Simulation summary

crystal; case; method; remark; result
interstitial H at the coincidence interface of C54 TiSi2(001) with Ru(0001); one solute atom per 0.79 nm², matched at 1:3 surface cells, rotated by 29.9°, Ru strained by 2% and 1.4%, with a the shortest axis and c the longest; r2SCAN meta-GGA; "not checked against measurements; an idealized interface, with no sites tried inside the Ru; the conductor would break within itself first"; free-surface segregation energy (interstitial, bulk TiSi₂ reference, solute on the TiSi₂ fracture face, negative = binding) -0.77 eV
interstitial C at the coincidence interface of C54 TiSi2(001) with Ta-terminated WC-type TaN(0001); one solute atom per 1.38 nm², matched at 7:19 surface cells, rotated by 4.2°, TaN strained by -1.2% and -1.8%, with a the shortest axis and c the longest; r2SCAN meta-GGA; "not checked against measurements; an idealized interface, with no sites tried inside the TaN; the host has moments that may be an artifact; the conductor would break within itself first"; ΔE_FS of an interstitial solute, bulk TiSi₂ site to TaN fracture surface (negative if bound) -2.29 eV
interstitial C at the coincidence interface of C54 TiSi2(001) with bcc Ta(110); one solute atom per 1.18 nm², matched at 6:15 surface cells, rotated by 10.7°, Ta strained by 1.6% and 0.2%, with a the shortest axis and c the longest; r2SCAN meta-GGA; "not checked against measurements; an idealized interface, with no sites tried inside the Ta; the conductor would break within itself first"; free-surface segregation energy (interstitial, bulk TiSi₂ reference, solute on the TiSi₂ fracture face, negative = binding) -2.26 eV
interstitial C at the coherent interface of C54 TiSi2(001) with O-terminated α-quartz SiO2(0001); interfacial area of 0.59 nm² per solute, 1:1 surface-cell matching, rotated 0.1°, strains of -2.9% and -3.4% applied to SiO₂, a the shortest and c the longest lattice axis; r2SCAN meta-GGA; "not checked against measurements; an idealized interface, with no sites tried inside the SiO2; the host has moments that may be an artifact; the conductor would break within itself first; the fracture surfaces are metastable; the bare oxygen-rich face may have a lower form"; free-surface segregation energy (interstitial, bulk TiSi₂ reference, solute on the TiSi₂ fracture face, negative = binding) -2.14 eV
interstitial C at the coincidence interface of C54 TiSi2(001) with two sheets of graphene; one solute atom per 0.59 nm², matched at 1:4 surface cells, rotated by 0.1°, graphene strained by -2.8% and -3.4%, with a the shortest axis and c the longest; r²SCAN+rVV10; "not checked against measurements; an idealized interface, with no sites tried inside the graphene; may not be fully relaxed"; free-surface segregation energy from an interstitial site in bulk TiSi2 (negative if bound) (solute on the graphene fracture surface) 4.49 eV
O in an interstitial site at the coincidence boundary between TiSi₂(001) (C54 phase) and TiN(111) (Ti-terminated); interfacial area of 1.38 nm² per solute, 7:19 surface-cell matching, rotated 4.2°, strains of -3.1% and -3.6% applied to TiN, a the shortest and c the longest lattice axis; r2SCAN meta-GGA; "not checked against measurements; an idealized interface, with no sites tried inside the TiN; may not be fully relaxed; the host has moments that may be an artifact; the interface was relaxed in a higher electronic state; the conductor would break within itself first"; ΔE_FS of an interstitial solute, bulk TiSi₂ site to TiN fracture surface (negative if bound) -4.46 eV
interstitial C at the metastable form of the coincidence interface of C54 TiSi2(001) with N-terminated wurtzite AlN(000-1); interfacial area of 0.79 nm² per solute, 4:9 surface-cell matching, rotated 0.1°, strains of 2.5% and 1.9% applied to AlN, a the shortest and c the longest lattice axis; r2SCAN meta-GGA; "not checked against measurements; an idealized interface, with no sites tried inside the AlN; the clean interface may be only metastable; the fracture surfaces are metastable; may not be fully relaxed; the conductor would break within itself first; includes a transfer of charge that parted faces wouldn't have"; ΔE_FS of an interstitial solute, bulk TiSi₂ site to AlN fracture surface (negative if bound) -2.92 eV